Computed values

We ran strained cells' levels (r2SCAN, without spin-orbit coupling) on Ga2Te2Se (Cc) and found that its holes' deformation potential is 2.0 eV.
We ran r2SCAN, from the Fermi surface on zirconium disilicide (ZrSi2) (Cmcm, orthorhombic) and found that its mean plasma frequency is 3.73 eV.